Calculated properties

α-Al2O3 (R-3c), interstitial Ta, charge -1, spin 1, about C1 symmetry, nucleus: Al with 4 O at 1.81 to 1.91 Å, 2.34 Å from the atom with the most spin | HSE06 (remark: this charge is never the stable one; the ground state is unsure) | ²⁷Al nuclear quadrupole coupling constant (NQCC): -16.4 MHz | quadrupole asymmetry parameter: 0.38 | Voronoi atomic spin population ρ: 0.049 electrons | site-projected net spin of s character (PAW sphere): -0.006 electrons | p-projected spin magnetization within the atom's PAW sphere: 0.001 electrons | d-projected spin magnetization within the atom's PAW sphere: 0.009 electrons
wurtzite AlN (P63mc), Ga on Al's site next to O on N's site, charge 0, spin 1/2, about Cs symmetry, nucleus: Al with 4 N at 1.89 to 1.90 Å, 5.34 Å from the atom with the most spin, mean of 2 alike | r2SCAN on HSE06 geometries (remark: this charge is never the stable one) | ²⁷Al nuclear quadrupole coupling constant (NQCC): 1.44 MHz | Voronoi atomic spin population ρ: 0.003 electrons